Computed values

Crystal & Symmetry & System & Functional & Remark & Classical hole trapping barrier from configuration-coordinate potential energy curves, defect charge -2 before capture [eV] & Marcus hole-capture barrier, q = -2 [eV] \\
\hline
monoclinic HfO$_2$ & P2$_1$/c, no. 14 & Pd-on-Hf substitution (PdHf), net spin 1 μB at charge -1 and 0 μB at charge -2, in a metastable form at charge -2 & hybrid DFT (HSE06) & a lower electronic state was found; the host also self-traps holes; such barriers missed their lab check, and real ones can be far lower & 1.42 & 1.18 \\